DFT results

[HISS] near-interface V_O–H defect in the o-Hf0.5Zr0.5O2(100)/a-SiO2 stack, 1.9 Å deep in a-SiO2, measured from interface 1 (remark: one site in one model; the passivant doesn't stay bonded at the defect; a nearby site is lower; a lower state of another sort isn't counted; the same calculation in HSE06 missed its lab check): E(+3/+1) − Ev, orthorhombic Hf0.5Zr0.5O2 = 2.25 eV